Relaxed structures from a DFT study of S on Zn's site at the Zn core of the 30° Shockley partial in ZnS (F-43m)

They can include metastable forms and reference structures, such as a clean host or a free molecule. Learned potentials proposed many of the starting structures, and made any amorphous part.

The defect in the dipole's cell (S289Zn287, charge -2), relaxed in r2SCAN:
576
Lattice="20.4859 -18.6917 0.9476 19.2474 18.6917 -1.1336 0 0 15.2456" pbc="T T T"
Zn 12.656 9.696 -0.459
Zn 25.905 9.741 -0.525
S 12.671 12.048 -0.464
S 25.892 12.058 -0.491
S 14.908 5.81 -0.394
S 21.554 5.83 -0.352
Zn 17.108 6.586 -0.355
Zn 23.747 6.617 -0.408
S 17.093 8.929 -0.398
S 23.71 8.945 -0.438
Zn 19.297 9.71 -0.391
S 19.306 12.047 -0.38
Zn 14.884 12.824 -0.394
Zn 21.513 12.839 -0.406
Zn 21.631 3.496 -0.256
S 21.547 15.171 -0.344
Zn 17.156 15.946 -0.307
Zn 19.611 0.388 -0.082
S 24.035 -0.396 -0.049
Zn 12.995 0.33 -0.018
Zn 26.251 0.376 0.049
S 21.98 -3.502 0.094
Zn 17.551 -2.723 0.093
Zn 24.18 -2.723 0.126
S 28.531 -3.62 0.229
S 15.381 -3.516 0.167
Zn 28.654 -5.93 0.313
S 29.989 -0.566 0.306
S 13.256 -6.657 0.355
Zn 30.724 -2.823 0.37
Zn 11.032 -2.737 0.388
Zn 8.85 -5.849 0.552
S 8.837 -3.55 0.635
S 35.416 -3.523 0.622
Zn 4.514 -2.717 0.739
S 4.596 -0.383 0.846
S 37.825 -0.408 0.756
S 31.991 -0.323 0.767
Zn 35.657 0.401 0.803
Zn 2.437 0.406 0.91
Zn 9.143 0.304 0.959
S 35.771 2.734 0.978
Zn 4.844 3.51 1.092
Zn 31.358 3.541 1.126
S 9.332 2.672 1.222
S 31.452 5.876 1.182
Zn 7.126 6.585 1.256
S 29.291 2.663 1.384
S 11.563 5.763 1.419
Zn 27.037 6.653 1.362
S 27.009 8.972 1.371
Zn 24.811 12.855 1.427
Zn 11.579 3.376 1.468
S 24.854 5.84 1.492
Zn 13.765 6.557 1.499
Zn 20.438 6.603 1.55
S 13.769 8.915 1.453
S 20.409 8.938 1.513
Zn 15.976 9.696 1.503
Zn 22.61 9.727 1.472
S 15.994 12.041 1.508
S 22.606 12.056 1.492
Zn 18.205 12.821 1.528
S 16.121 2.713 1.615
Zn 18.309 3.488 1.645
Zn 24.927 3.505 1.577
S 18.24 5.827 1.557
S 18.252 15.158 1.588
Zn 20.468 15.957 1.572
S 22.741 2.716 1.657
S 20.716 -0.397 1.84
Zn 16.315 0.377 1.826
Zn 22.896 0.384 1.822
S 14.168 -0.41 1.891
S 23.096 -15.948 2.021
S 18.671 -3.503 2.008
S 25.29 -3.518 2.048
Zn 20.857 -2.726 1.989
S 27.332 -0.35 1.951
Zn 18.722 -15.168 2.052
S 18.774 -12.835 2.125
S 25.379 -12.837 2.118
Zn 20.976 -12.054 2.099
S 20.978 -9.72 2.12
Zn 23.183 -8.949 2.127
S 16.544 -6.614 2.147
S 23.155 -6.615 2.094
Zn 18.731 -5.83 2.09
Zn 25.362 -5.846 2.13
Zn 14.254 -2.729 2.069
Zn 27.469 -2.626 2.081
Zn 14.393 -12.05 2.21
S 27.617 -9.752 2.196
S 14.386 -9.732 2.249
Zn 16.574 -8.936 2.165
S 29.825 -6.632 2.233
Zn 29.832 -8.986 2.288
Zn 12.15 -5.876 2.269
S 12.12 -3.587 2.257
S 32.007 -3.462 2.337
Zn 9.963 -8.949 2.392
S 9.948 -6.641 2.44
Zn 32.028 -5.816 2.36
Zn 34.255 -2.712 2.492
S 5.579 -3.517 2.63
Zn 7.794 -2.702 2.561
S 7.843 -0.394 2.744
S 34.553 -0.379 2.715
Zn 38.906 0.398 2.672
S 1.342 -0.395 2.81
Zn 5.715 0.402 2.757
Zn 32.412 0.599 2.831
Zn 34.73 3.56 2.901
S 5.941 2.742 2.999
S 32.523 2.866 3.047
Zn 8.21 3.435 3.113
Zn 30.333 6.653 3.087
Zn 28.191 3.57 3.153
S 8.226 5.804 3.17
S 28.139 5.894 3.258
Zn 10.451 6.55 3.308
S 10.453 8.918 3.259
Zn 12.656 9.71 3.342
Zn 25.907 9.744 3.286
S 12.664 12.068 3.321
S 25.894 12.06 3.322
S 12.769 2.671 3.416
S 14.91 5.812 3.416
Zn 23.747 6.62 3.395
S 17.095 8.93 3.412
S 23.712 8.948 3.374
Zn 19.3 9.709 3.419
S 19.308 12.046 3.429
Zn 14.883 12.829 3.405
Zn 21.516 12.837 3.405
S 26.021 2.742 3.497
Zn 14.958 3.461 3.499
Zn 21.628 3.499 3.549
S 21.555 5.832 3.46
Zn 17.111 6.587 3.454
S 21.551 15.169 3.466
Zn 17.147 15.942 3.491
S 19.442 2.72 3.567
S 10.939 -0.543 3.698
S 17.44 -0.394 3.748
Zn 19.609 0.39 3.734
Zn 26.09 0.398 3.665
S 23.945 -0.406 3.78
Zn 12.997 0.331 3.793
Zn 22.012 -15.165 3.931
S 21.974 -3.505 3.913
Zn 17.551 -2.722 3.907
Zn 24.172 -2.731 3.926
S 19.801 -15.957 3.954
S 22.072 -12.827 4.002
Zn 24.287 -12.054 4.021
Zn 17.693 -12.036 4.038
S 24.302 -9.711 4.035
Zn 19.879 -8.935 4.027
S 19.847 -6.607 4
S 26.511 -6.596 4.044
Zn 22.044 -5.835 3.992
S 15.381 -3.514 3.98
S 28.716 -3.437 4.016
S 15.499 -12.813 4.109
S 17.683 -9.712 4.067
Zn 26.518 -8.947 4.088
Zn 15.429 -5.831 4.056
Zn 28.719 -5.796 4.109
Zn 13.276 -8.962 4.162
S 13.257 -6.655 4.167
Zn 11.033 -2.735 4.199
S 11.074 -9.722 4.283
Zn 30.95 -2.741 4.283
Zn 8.852 -5.848 4.362
S 8.838 -3.548 4.446
S 35.401 -3.519 4.393
Zn 4.517 -2.717 4.55
S 31.181 -0.368 4.583
S 37.809 -0.41 4.569
Zn 35.648 0.403 4.619
S 4.599 -0.382 4.658
Zn 2.442 0.41 4.72
Zn 9.145 0.306 4.77
S 35.778 2.732 4.799
Zn 4.848 3.519 4.902
Zn 29.203 0.635 4.977
S 9.335 2.674 5.033
Zn 31.441 3.628 4.955
S 31.437 5.926 5.006
Zn 7.129 6.6 5.065
S 29.245 2.877 5.162
S 11.565 5.766 5.231
Zn 27.034 6.656 5.166
S 27.01 8.972 5.185
Zn 24.813 12.853 5.24
Zn 11.581 3.378 5.279
S 24.852 5.854 5.308
Zn 13.766 6.562 5.307
S 13.768 8.922 5.256
S 20.41 8.939 5.325
Zn 15.976 9.698 5.311
Zn 22.611 9.726 5.285
S 15.992 12.045 5.31
S 22.608 12.055 5.304
Zn 18.206 12.821 5.336
S 16.121 2.714 5.427
Zn 24.911 3.529 5.371
S 18.241 5.829 5.368
Zn 20.439 6.605 5.361
S 18.251 15.16 5.388
Zn 20.468 15.957 5.377
S 22.738 2.728 5.474
Zn 18.309 3.49 5.458
Zn 16.314 0.379 5.639
S 14.167 -0.408 5.703
S 20.707 -0.393 5.666
S 27.31 -0.377 5.654
Zn 22.874 0.403 5.665
S 23.101 -15.944 5.832
S 18.673 -3.501 5.823
Zn 20.858 -2.722 5.805
Zn 18.728 -15.162 5.868
S 18.776 -12.83 5.938
S 25.384 -12.827 5.929
Zn 20.98 -12.045 5.911
S 20.989 -9.71 5.931
Zn 23.195 -8.934 5.937
S 23.18 -6.596 5.903
Zn 18.734 -5.827 5.904
Zn 25.388 -5.825 5.937
S 25.346 -3.482 5.852
Zn 14.253 -2.727 5.881
Zn 27.562 -2.718 5.887
Zn 14.4 -12.037 6.022
S 27.622 -9.733 6.005
Zn 16.577 -8.932 5.977
S 16.546 -6.611 5.96
S 29.838 -6.601 6.036
S 14.387 -9.724 6.062
Zn 29.835 -8.964 6.093
Zn 12.15 -5.874 6.08
S 12.119 -3.585 6.069
Zn 9.964 -8.947 6.2
Zn 32.057 -5.85 6.179
S 32.09 -3.493 6.213
S 9.947 -6.64 6.251
Zn 34.331 -2.75 6.317
S 5.581 -3.518 6.442
Zn 7.795 -2.702 6.372
S 34.48 -0.403 6.486
Zn 32.325 0.437 6.521
Zn 38.907 0.399 6.474
S 1.342 -0.394 6.616
S 7.846 -0.394 6.554
Zn 5.721 0.405 6.565
Zn 34.693 3.529 6.704
S 5.944 2.746 6.808
S 32.488 2.746 6.824
Zn 8.213 3.44 6.922
Zn 30.335 6.679 6.926
S 8.227 5.811 6.978
Zn 28.133 3.608 7.09
S 28.14 5.908 7.078
Zn 10.451 6.557 7.117
S 10.452 8.927 7.065
Zn 25.909 9.739 7.104
S 12.679 12.055 7.145
S 25.894 12.056 7.136
S 12.77 2.671 7.228
S 14.909 5.813 7.225
Zn 23.745 6.624 7.217
S 17.093 8.932 7.221
S 23.712 8.95 7.189
Zn 12.662 9.699 7.156
Zn 19.298 9.71 7.229
S 19.307 12.047 7.238
Zn 14.897 12.817 7.22
Zn 21.515 12.837 7.215
S 26.007 2.744 7.306
Zn 14.958 3.462 7.31
S 21.554 5.838 7.275
Zn 17.11 6.588 7.265
S 21.55 15.169 7.273
Zn 17.172 15.944 7.303
S 19.442 2.725 7.382
Zn 21.626 3.508 7.37
S 10.939 -0.543 7.512
Zn 26.172 0.436 7.531
S 17.437 -0.392 7.564
S 24.023 -0.394 7.571
Zn 12.996 0.331 7.605
Zn 19.602 0.396 7.557
Zn 22.016 -15.161 7.741
S 22.001 -3.493 7.719
Zn 17.548 -2.719 7.719
Zn 24.203 -2.728 7.741
S 19.806 -15.956 7.764
S 22.074 -12.823 7.813
Zn 17.679 -12.047 7.848
Zn 24.29 -12.049 7.833
S 24.306 -9.704 7.847
Zn 19.88 -8.935 7.837
S 19.857 -6.603 7.81
Zn 22.056 -5.828 7.802
S 15.38 -3.512 7.792
S 28.742 -3.437 7.843
S 15.48 -12.839 7.917
S 17.681 -9.719 7.877
Zn 26.522 -8.941 7.901
S 26.521 -6.587 7.857
Zn 15.429 -5.829 7.867
Zn 28.735 -5.808 7.929
Zn 13.277 -8.956 7.976
S 13.256 -6.651 7.98
Zn 11.032 -2.736 8.012
S 11.07 -9.706 8.101
Zn 30.983 -2.758 8.137
Zn 8.851 -5.848 8.174
S 35.435 -3.53 8.221
S 8.837 -3.549 8.258
Zn 4.517 -2.718 8.359
S 31.191 -0.392 8.423
S 37.79 -0.405 8.358
Zn 35.615 0.396 8.388
S 4.607 -0.383 8.463
Zn 2.453 0.412 8.521
Zn 9.143 0.305 8.582
S 35.763 2.725 8.595
Zn 4.851 3.52 8.712
Zn 31.461 3.594 8.748
S 9.333 2.673 8.843
S 31.44 5.897 8.811
Zn 7.13 6.601 8.876
Zn 29.263 0.616 8.986
S 29.256 2.863 9.007
S 11.564 5.764 9.038
Zn 27.038 6.642 9.014
S 27.011 8.959 9.003
Zn 11.579 3.377 9.089
S 24.854 5.845 9.123
Zn 13.767 6.556 9.119
S 13.77 8.914 9.07
S 20.406 8.942 9.138
Zn 15.977 9.693 9.124
Zn 22.607 9.729 9.099
S 15.996 12.039 9.128
S 22.604 12.057 9.116
Zn 18.208 12.819 9.147
Zn 24.81 12.854 9.051
S 16.12 2.716 9.239
Zn 24.914 3.523 9.222
S 18.238 5.831 9.181
Zn 20.435 6.608 9.178
S 18.259 15.157 9.202
Zn 20.474 15.956 9.188
S 22.744 2.72 9.284
Zn 18.308 3.493 9.273
S 14.166 -0.408 9.517
S 20.734 -0.39 9.467
S 27.32 -0.384 9.473
Zn 16.312 0.381 9.455
Zn 22.912 0.394 9.469
S 23.106 -15.943 9.639
S 18.677 -3.499 9.628
Zn 20.862 -2.721 9.609
Zn 18.716 -15.165 9.67
S 18.77 -12.833 9.747
S 25.386 -12.826 9.739
Zn 20.976 -12.047 9.721
S 20.988 -9.71 9.742
Zn 23.195 -8.934 9.75
S 23.183 -6.595 9.715
Zn 18.734 -5.827 9.711
S 25.356 -3.483 9.667
Zn 14.252 -2.727 9.694
Zn 27.575 -2.736 9.729
Zn 14.398 -12.042 9.834
S 27.624 -9.732 9.816
Zn 16.575 -8.935 9.787
S 16.547 -6.613 9.769
Zn 25.392 -5.828 9.755
S 14.385 -9.73 9.871
Zn 29.837 -8.966 9.907
S 29.843 -6.601 9.856
Zn 12.149 -5.874 9.894
S 12.119 -3.586 9.882
Zn 9.96 -8.943 10.022
Zn 32.066 -5.861 10.001
S 32.111 -3.507 10.046
S 9.945 -6.638 10.066
Zn 34.347 -2.751 10.136
Zn 7.793 -2.703 10.185
Zn 38.93 0.403 10.248
S 5.578 -3.517 10.254
S 34.52 -0.405 10.281
Zn 32.37 0.445 10.349
S 1.358 -0.396 10.412
S 7.843 -0.395 10.366
Zn 5.716 0.402 10.379
Zn 34.696 3.533 10.511
S 5.941 2.742 10.619
S 32.497 2.755 10.63
Zn 8.21 3.434 10.733
Zn 30.332 6.659 10.74
S 8.226 5.803 10.787
S 28.15 5.855 10.905
Zn 10.45 6.547 10.927
S 10.453 8.914 10.873
Zn 25.905 9.74 10.916
S 25.892 12.057 10.946
S 12.767 2.671 11.039
Zn 28.174 3.535 11.012
S 14.907 5.812 11.039
Zn 23.744 6.618 11.035
S 17.091 8.932 11.037
S 23.709 8.945 10.999
Zn 12.662 9.688 10.971
Zn 19.296 9.712 11.044
S 12.68 12.04 10.963
Zn 14.895 12.813 11.035
Zn 21.512 12.84 11.029
S 26.018 2.724 11.129
Zn 14.955 3.461 11.123
S 21.553 5.832 11.085
Zn 17.107 6.589 11.079
S 19.304 12.049 11.055
S 21.547 15.172 11.09
Zn 17.17 15.938 11.116
S 19.445 2.721 11.19
Zn 21.631 3.5 11.186
S 10.937 -0.544 11.323
S 17.446 -0.393 11.371
S 24.037 -0.397 11.38
Zn 12.994 0.331 11.417
Zn 19.617 0.391 11.362
Zn 26.207 0.417 11.406
Zn 22.017 -15.162 11.547
S 21.986 -3.499 11.523
Zn 17.552 -2.721 11.528
Zn 24.184 -2.731 11.549
S 19.808 -15.954 11.561
S 22.074 -12.824 11.621
Zn 24.29 -12.051 11.643
Zn 19.875 -8.937 11.648
S 19.85 -6.606 11.618
Zn 22.047 -5.832 11.611
S 15.382 -3.515 11.602
S 15.48 -12.837 11.727
Zn 17.678 -12.048 11.661
S 17.677 -9.72 11.687
S 24.306 -9.707 11.658
Zn 26.523 -8.943 11.715
S 26.525 -6.589 11.671
Zn 15.429 -5.832 11.678
S 28.76 -3.424 11.669
Zn 13.274 -8.964 11.789
S 13.256 -6.657 11.79
Zn 28.739 -5.795 11.751
Zn 11.031 -2.736 11.824
S 11.069 -9.723 11.909
Zn 8.848 -5.848 11.989
S 35.432 -3.537 12.043
Zn 31.018 -2.705 11.962
S 8.835 -3.549 12.071
S 37.869 -0.416 12.143
Zn 35.726 0.41 12.135
Zn 4.514 -2.717 12.172
S 31.288 -0.368 12.236
S 4.597 -0.382 12.278
Zn 2.438 0.407 12.338
Zn 9.141 0.304 12.394
S 35.785 2.735 12.391
Zn 4.844 3.511 12.524
Zn 31.416 3.578 12.566
S 31.434 5.888 12.621
S 9.331 2.672 12.655
Zn 7.126 6.585 12.686
Zn 27.038 6.64 12.818
S 27.01 8.959 12.807
S 29.283 2.722 12.883
Zn 11.578 3.376 12.902
S 11.562 5.762 12.852
S 24.855 5.834 12.931
Zn 13.765 6.556 12.934
S 13.768 8.914 12.888
S 20.406 8.939 12.948
Zn 15.974 9.696 12.94
Zn 22.607 9.728 12.909
S 15.992 12.042 12.948
S 22.604 12.057 12.927
Zn 24.809 12.855 12.862
S 16.12 2.713 13.049
S 18.238 5.828 12.991
Zn 20.436 6.604 12.988
Zn 18.203 12.823 12.965
S 18.25 15.162 13.025
Zn 20.466 15.958 13.006
S 22.748 2.714 13.094
Zn 18.308 3.489 13.082
Zn 24.93 3.503 13.058
S 14.167 -0.41 13.325
S 20.738 -0.393 13.276
S 27.302 -0.411 13.31
Zn 16.314 0.378 13.261
Zn 22.924 0.385 13.284
S 18.675 -3.502 13.439
Zn 20.861 -2.723 13.423
Zn 29.443 0.437 13.442
S 23.097 -15.948 13.451
Zn 18.732 -15.162 13.476
S 25.38 -12.837 13.549
Zn 20.977 -12.051 13.53
S 23.159 -6.611 13.523
Zn 18.732 -5.829 13.523
S 25.297 -3.513 13.468
Zn 27.504 -2.752 13.529
Zn 14.253 -2.729 13.504
S 18.774 -12.832 13.556
Zn 14.39 -12.053 13.648
S 27.618 -9.752 13.626
S 20.979 -9.717 13.552
Zn 16.572 -8.938 13.599
Zn 23.185 -8.947 13.559
S 16.544 -6.616 13.58
Zn 25.365 -5.85 13.561
S 14.383 -9.736 13.683
Zn 29.833 -8.988 13.714
S 29.833 -6.631 13.667
Zn 12.149 -5.877 13.704
S 12.119 -3.588 13.692
Zn 9.961 -8.952 13.833
Zn 32.053 -5.874 13.812
S 9.946 -6.644 13.875
S 32.095 -3.529 13.86
Zn 7.792 -2.702 13.997
Zn 34.329 -2.74 13.959
S 34.733 -0.422 14.039
Zn 32.658 0.53 13.969
S 5.577 -3.516 14.065
Zn 38.904 0.395 14.093
S 1.343 -0.395 14.238
S 7.841 -0.395 14.179
Zn 5.713 0.401 14.191
Zn 34.724 3.553 14.318
S 5.939 2.74 14.432
S 32.54 2.803 14.416
Zn 8.208 3.433 14.546
S 8.224 5.802 14.602
Zn 30.331 6.65 14.556
S 28.144 5.874 14.702
Zn 10.448 6.547 14.741
S 10.45 8.914 14.69
Zn 28.22 3.548 14.838
S 12.768 2.67 14.85
S 26.038 2.709 14.941
Zn 14.957 3.459 14.934
S 19.443 2.719 14.999
S 10.937 -0.545 15.133
S 17.442 -0.395 15.179
S 19.795 -15.961 15.381
Zn 22.006 -15.175 15.363
S 22.062 -12.839 15.434
S 19.847 -6.607 15.432
Zn 22.045 -5.833 15.426
S 15.499 -12.821 15.538
Zn 24.277 -12.077 15.455
Zn 17.691 -12.04 15.472
S 17.681 -9.715 15.499
S 24.276 -9.74 15.469
Zn 26.492 -9.003 15.525
Zn 19.877 -8.936 15.46
S 26.448 -6.669 15.48
Zn 15.428 -5.833 15.489
Zn 13.274 -8.965 15.6
S 11.072 -9.725 15.72
